Computed values

| formula | space group | theory | remark | E_form [eV/atom] |
|---|---|---|---|---|
| ordered Cs0.2K0.8H | C2/m | GAM | doubtful: it includes the strain energy of another functional's geometry | -0.09 |
| Sr4Au2N | I4/mmm | r2SCAN+SOC | doubtful: it includes the strain energy of another functional's geometry | -0.69 |